{"formula": "bond scission of adsorbed BF3 that gives BF2* and F* on rhodium (211)", "xc": "harmonic transition-state theory on RPBE//rev-vdW-DF2", "base-10 logarithm of the per-site reverse rate constant in s⁻¹ at 300 °C and unit coverages": 9.2, "log10 of the reaction probability per gas-surface collision at 300 °C": -12.3}